Simulation summary

crystal  symmetry  case  functional  remark  result
1T-vanadium diselenide  -  Sn on the vanadium site (Sn$_{V}$), 1 in 9  LAK  not the ground state; doubtful: it includes the strain energy of another functional's geometry  substitution energy E$_{sub}$ 3.84 eV
trigonal Fe$_{5}$Si  P$\bar{3}$m1  -  PBEsol+DMFT  -  highest long-lived on-site d-electron moment in the paramagnetic (PM) phase 2.211 μ_B; maximum equal-time d-shell moment 2.533 μ_B